Simulation summary

Formula & Space group & Functional & Formation energy per atom [eV per atom] \\
\hline
Co4Pd & R-3m & MACE-MPA-0 (machine-learned potential) & 0.09 \\